First-principles data

[rev-vdW-DF2] TaAsCl in R3m, +3.6% shear strain between [1-100] and [0001]: density of states within about 0.2 eV of the Fermi energy = 0.559 states/eV per atom, mean Fermi speed = 3.528 10⁵ m/s, strain-induced change in total energy = 0.984 meV atom⁻¹, shear stress = 0.452 GPa
[GGA-PBE] NaZn3B in P6/mmm, under an applied pressure of 6 GPa (remark: doubtful): density of states within about 0.2 eV of the Fermi energy = 0.265 states/eV per atom
[PW91] CaCu5-type SrPt5, at the lattice parameters of CaPt5: density of states within about 0.2 eV of the Fermi energy = 0.563 states/eV per atom
[rSCAN] HfVSiGe in Pmm2: density of states within about 0.2 eV of the Fermi energy = 0.538 states/eV per atom